OH-terminated α-cristobalite SiO2(101), 4.9 single SiOH/nm², reaction O-H* + O-WF5* → (O)2WF4* + HF (later ligand exchange; following O-H* + WF6 → O-WF5* + HF; the grafted W is bonded to one O of the surface), 1.63 nm² surface cell by transition-state theory on rev-vdW-DF2//r2SCAN+rVV10 (remark: r2SCAN+rVV10 missed its lab check on barriers) -> common logarithm of the reaction rate constant over the barrier (s⁻¹) at T = 100 °C -6.1, common logarithm of the reaction rate constant over the barrier (s⁻¹) at T = 200 °C -2.4, common logarithm of the reaction rate constant over the barrier (s⁻¹) at T = 300 °C 0.0, common logarithm of the reaction rate constant over the barrier (s⁻¹) at T = 400 °C 1.7
(110) surface of zinc-blende ZnS with a H2S coverage of one per top Zn, one third of it dissociated into SH and H, etch step *Zn + *SH + HCl(g) + H2O(g) → *Zn-Cl + H2O(g) + H2S(g) (HCl turning SH into H2S, with H2O as the proton's relay), 1.22 nm² surface cell by transition-state theory on r2SCAN+rVV10 (remark: not checked against measurements; the reference surface relaxed to a lower form) -> log10 of the surface reaction rate constant in s⁻¹ at 25 °C, from the adsorbed state 2.8, log10 of the surface reaction rate constant in s⁻¹ at 250 °C, from the adsorbed state 7.6, log10 of the surface reaction rate constant in s⁻¹ at 600 °C, from the adsorbed state 10.2
F-terminated wurtzite ZnO(10-10) with 11.9 F/nm², ligand transfer F* + Htfac → tfac* + HF (tfac = trifluoroacetylacetonate), which hands tfac to a top Zn atom (originally bonded to 4 F and 1 O), 1.34 nm² surface cell by transition-state theory on ωB97M-V//r2SCAN+rVV10 (remark: r2SCAN+rVV10 missed its lab check on barriers; a higher saddle may lie on the way; the barrier may be largely the molecule's release from another site; the products lie above the transition state; the surface is metastable, as it has a lower form) -> log10 of the surface reaction rate constant in s⁻¹ at 150 °C, from the adsorbed state 6.3, log10 of the surface reaction rate constant in s⁻¹ at 250 °C, from the adsorbed state 7.4, log10 of the surface reaction rate constant in s⁻¹ at 350 °C, from the adsorbed state 8.1
hydroxylated α-Al2O3(0001) with 15.3 bridging OH/nm², reaction O-Co(C5H5)* + H2O → O-Co(OH)* + CpH (co-reactant's ligand exchange; following O-H* + CoCp2 → O-Co(C5H5)* + CpH; the grafted Co is bonded to one O and two OH of the surface), 1.37 nm² surface cell by transition-state theory on r2SCAN+rVV10 (remark: this method missed its lab check on barriers; a higher saddle may lie on the way; the products lie above the transition state; the reference surface isn't in its lowest form; the reference surface relaxed to a lower form; the surface rearranged as it relaxed) -> log10 of the surface reaction rate constant in s⁻¹, starting from the adsorbed state, at 300 °C 2.8, log10 of the surface reaction rate constant in s⁻¹, starting from the adsorbed state, at 400 °C 4.2